Simulation summary

With r2SCAN meta-GGA, we obtain for Hf6Zr2C (No. 164) a heat of formation of -0.23 eV/atom.
Calculations on vanadium dioxide (No. 29) (transition: Curie) with r2SCAN+U fit to orders, Monte Carlo yield a TC (energy-mapping method) of 248 K.
Calculations on LiAlHO (No. 194) with r2SCAN+rVV10 yield a theoretical Eg of 0.90 eV.
With r2SCAN+U, we obtain for Li2MnRh2O5 (No. 156) a heat of formation of -1.57 eV/atom.
Calculations on a (10-12)-oriented surface of NaBaAs (No. 194) with r2SCAN meta-GGA (remark: perhaps lowered by a distortion) yield a surface energy per unit area of 0.54 J/m2.
Calculations on MgIrAs2Se6 (P21) with r2SCAN+rVV10 yield a V/N of 23.2 Å3/atom.
With r2SCAN+rVV10, we obtain for Y3BiO6 (Pm) a net spin moment of 0.00 μ_B/atom.
Calculations on YMoSe3 (No. 2) with r2SCAN+rVV10 yield a heat of formation of -1.34 eV/atom.
Calculations on Sr2Ru3O9 (I23) (j: 0.31, double counting: following, bands: pbesol, kelvin: 600) with PBEsol+DMFT at 600 K with J = 0.31 eV, paramagnetic yield a charge gap of the paramagnetic DMFT solution of 0.0 eV, a correlation-induced mass enhancement calculated with DMFT of 1.41, a Sommerfeld constant per formula unit calculated within DMFT of 28.2 mJ/(mol K²), a largest screened local moment along one axis from paramagnetic DMFT of 0.39 Bohr magnetons and a largest instantaneous local magnetic moment along one axis from DMFT of 1.61 Bohr magnetons.
With PBEsol+DMFT at 600 K with a fixed double counting, paramagnetic, we obtain for CrFe2P3 (No. 14) (double counting: fixed, bands: pbesol, kelvin: 600) a charge gap of the paramagnetic DMFT solution of 0.0 eV, a largest screened local moment along one axis from paramagnetic DMFT of 1.30 Bohr magnetons and a largest instantaneous local magnetic moment along one axis from DMFT of 2.24 Bohr magnetons.
Calculations on tungsten dinitride (No. 194) (non-spin-polarized) with r2SCAN meta-GGA yield a heat of formation of -0.36 eV/atom.
Calculations on BiInTe3 (R-3m) with r2SCAN+rVV10 yield a density of 7.14 g/cm³, a formation energy with respect to competing phases of 27 meV/atom, an energy of cohesion of 2.86 eV/atom and a density of states at the Fermi level of 0.16 per eV per atom.
Calculations on cristobalite-type boron phosphate with r2SCAN+rVV10 yield a net spin moment of 0.00 μ_B/atom.
Calculations on InThMo2N5 (No. 2) with r2SCAN meta-GGA yield a V/N of 13.0 Å3/atom.
With r2SCAN+DMFT at 600 K with a fixed double counting, we obtain for HfCo3 (No. 166) (double counting: fixed, kelvin: 600) a share of the density of states projected onto magnetic ions at the poorer gap edge in dynamical mean-field theory (0 if there is no gap or a wide band sets it) of 0.00 %.
With r2SCAN meta-GGA, we obtain for LiV3O4 (I4132) a V/N of 9.2 Å3/atom.
Calculations on CdGaAsO (No. 14) with r2SCAN+rVV10 yield a heat of formation of -0.92 eV/atom.
With DFT (PBEsol), we obtain for a (221)-oriented surface of HfOs3B (No. 221) a surface energy per unit area of 3.35 J/m2.
With r2SCAN meta-GGA, we obtain for Hg2CdF6 (Cmce) a heat of formation of -1.89 eV/atom.
Calculations on CoIn2Te4 (P3m1) with r2SCAN+rVV10 (remark: the magnetic order is undecided) yield a largest atomic magnetic moment of 2.23 Bohr magnetons and a μ0M of 0.00 T.
With r2SCAN meta-GGA, we obtain for Mg2Ga2O3 (P63/mmc) a density of 4.55 g/cm³, a formation energy with respect to competing phases of 273 meV/atom, an energy of cohesion of 4.46 eV/atom and a density of states at the Fermi level of 0.16 per eV per atom.
Calculations on Sc2FeRu (No. 225) with r2SCAN meta-GGA yield a largest atomic magnetic moment of 2.39 Bohr magnetons, a μ0M of 0.00 T, an absolute value of the spin polarization at EF of 0.00 % and a ferromagnetic stabilization energy relative to the lowest competing magnetic order of -248 meV per magnetic atom.
Calculations on Ce2Cl4F (Ama2) with r2SCAN+U yield an energy gain of the most stable altermagnetic configuration over the lowest non-altermagnetic one of -0.9 meV per magnetic atom.
With r2SCAN meta-GGA, we obtain for Mn6Ru2C (I4/mmm) a modulus of rigidity (G) of 89 GPa and a modulus of elasticity in tension of 220 GPa.